DFT results

| compound | space group | method | remark | hole effective mass (harmonic mean over directions) [m0] |
|---|---|---|---|---|
| Na2CdSiSe4 | I-4, No. 82 | r²SCAN-L | - | 1.119 |
| LiTaO2 (lithium tantalum oxide) | P6_3/mmc, No. 194 | LDA (VWN) | - | 0.661 |
| Au3TaSe4 | P-43m | DFT (LDA) | - | 0.447 |
| CaSr3S4 | P4/mmm | MGGAC | - | 0.617 |
| AgAlSTe | Cc, No. 9 | DFT-HSE06 | doubtful | 0.419 |
| MgHfF6 (magnesium hafnium fluoride) | C2/m, No. 12 | r²SCAN+D3(BJ)-ATM | doubtful | 3.730 |
| Cd2Sn2PSb3 | C2, No. 5 | LAK | doubtful: the gap is so narrow that the bands may be inverted | 0.053 |
| TlPbBr3 (thallium lead bromide) | R3c, No. 161 | DFT (LDA) | - | 0.442 |